bulk BAs (F-43m) in which 1.56% of the boron sites are occupied by zinc (impurity density 5.7×10²⁰ cm⁻³), periodic neutral impurities, r2SCAN lattice of the undoped host, spin-orbit coupling neglected by TASK on r2SCAN geometries (remark: not checked against measurements) => number of free holes per dopant 1
GaAlAs$_2$ (space group P-4m2) with 12.5% of the Ga atoms replaced by Mg (1.4×10²¹ cm⁻³), long-range-ordered alloy, regularly spaced neutral dopants, constrained to the pristine r2SCAN cell, no SO coupling by r2SCAN (remark: not checked against measurements) => number of free holes per dopant 1
ZnTe (F-43m) with Li on 1.56% of the Zn sites (2.8×10²⁰ cm⁻³), periodic array of neutral dopants, at the undoped r2SCAN+rVV10 lattice, no spin-orbit coupling by LAK on r2SCAN geometries (remark: not checked against measurements) => number of free holes per dopant 1
AlSb (F-43m) with Be on 3.12% of the Al sites (5.4×10²⁰ cm⁻³), periodic array of neutral dopants, at the undoped r2SCAN+rVV10 lattice, no spin-orbit coupling by LAK on r2SCAN geometries (remark: not checked against measurements) => number of free holes per dopant 1
2H-MoSe$_2$ (space group P63/mmc) with Sb replacing 2.08% of the Se atoms (6.7×10²⁰ cm⁻³), periodically doped bulk layered solid, neutral dopants, cell held at the pristine r2SCAN+rVV10 size and shape, no spin-orbit interaction by TASK on r2SCAN+rVV10 geometries (remark: not checked against measurements) => number of free holes per dopant 1
bulk ZnTe (F-43m) in which 3.12% of the zinc sites are occupied by lithium (impurity density 5.6×10²⁰ cm⁻³), periodic doping, neutral charge state, lattice vectors held at pristine r2SCAN+rVV10 values, SOC off by r2SCAN (remark: not checked against measurements) => number of free holes per dopant 1
bulk CdTe (F-43m) in which 1.56% of the tellurium sites are occupied by phosphorus (impurity density 2.3×10²⁰ cm⁻³), periodic doping, neutral charge state, lattice vectors held at pristine r2SCAN+rVV10 values, SOC off by TASK on r2SCAN geometries (remark: not checked against measurements) => number of free holes per dopant 1
P-4m2 phase of GaAlAs$_2$ with cadmium substituted for 3.12% of its aluminum atoms (3.4×10²⁰ dopants per cm³), long-range-ordered alloy, regularly spaced neutral dopants, constrained to the pristine r2SCAN cell, no SO coupling by TASK on r2SCAN geometries (remark: not checked against measurements) => number of free holes per dopant 1
heavily cadmium-doped SiGe (F-43m, 1.5×10²¹ dopant atoms/cm³ on 6.25% of the silicon sites), long-range-ordered alloy, regularly spaced neutral dopants, constrained to the pristine r2SCAN cell, no SO coupling by r2SCAN (remark: not checked against measurements; one dopant per cell can't show mixed charge states) => number of free holes per dopant 2
heavily zinc-doped BAs (F-43m, 2.3×10²¹ dopant atoms/cm³ on 6.25% of the boron sites), periodic neutral impurities, r2SCAN lattice of the undoped host, spin-orbit coupling neglected by LAK on r2SCAN geometries (remark: not checked against measurements) => number of free holes per dopant 1
bulk CdTe (F-43m) in which 6.25% of the cadmium sites are occupied by lithium (impurity density 9.0×10²⁰ cm⁻³), periodic doping, neutral charge state, lattice vectors held at pristine r2SCAN+rVV10 values, SOC off by HSE06 on r2SCAN geometries (remark: not checked against measurements) => number of free holes per dopant 1, calculated band gap of the undoped host 1.541 eV
heavily beryllium-doped BP (F-43m, 2.7×10²¹ dopant atoms/cm³ on 6.25% of the boron sites), periodic neutral impurities, r2SCAN lattice of the undoped host, spin-orbit coupling neglected by TASK on r2SCAN geometries (remark: not checked against measurements) => number of free holes per dopant 1